Computed values

When Sn6Ge2Te3Se5 in I4/mmm is calculated with HSE06 (remark: doubtful: it includes the strain energy of another functional's geometry), the excess enthalpy over a mechanical mixture of P4/mmm Sn3GeTe4 and P4/mmm Sn3GeSe4 is 10.48 meV per atom.